First-principles data

MgZnS2 in Pmc21, -2.4% uniaxial strain along [010] by HSE06 => unit cell dimension a 3.961 Å, b 6.645 Å, unit-cell edge length c 6.413 Å, density 3.026 g cm⁻³, mean nearest-neighbour distance 2.366 Å, distance from sulfur to the closest atom in its first coordination shell 2.337 Å